| formula | space group | case | theory | average volume per atom [Å³ per atom] |
|---|---|---|---|---|
| CoAl₄ | R3̄m, No. 166 | - | optPBE-vdW | 15 |
| ScAlN₂ | R3m, No. 160 | pressure: 3 GPa | TPSS | 12 |
| PbCdSSe | P3m1, No. 156 | - | r²SCAN | 28 |
| Lu₆CoO₁₂ | R3̄, No. 148 | - | SevenNet-l3i5 (machine-learned potential) | 13 |